At the DFT-HSE06 level, CeSnAsN (space group R-3m, no. 166) shows a calculated smallest valence-to-conduction band separation at the same k-point of 0.72 eV, a calculated band gap with SOC of 0.62 eV and a calculated direct band gap with SOC of 0.69 eV.
At the r2SCAN shifted to the HSE06 gap level, La4FeOS6 (space group P63mc, no. 186) shows a long-wavelength limit of the optical refractive index n∞ of 2.41, an optical permittivity ε_opt of 5.79, an index of refraction n for 589 nm light of 2.53, a zero-frequency electronic birefringence Δn(0) of 0.083, a birefringence value (Δn) at λ = 589 nm of 0.168 and an energy at which direct absorption first reaches 1 per micrometre of 2.71 eV.